Simulation summary

At the r²SCAN level, tetrarooseveltite (BiAsO$_{4}$) shows a formation enthalpy of -1.42 eV/atom. As measured, BiAsO4 (phase not stated) has a formation enthalpy of -795.21 kJ/mol (298.15 K).